DFT results

CuInAsO5 [#55]; r2SCAN+rVV10; volumetric mass density: 6.42 g/cm3; cohesive energy per atom: 4.39 eV/atom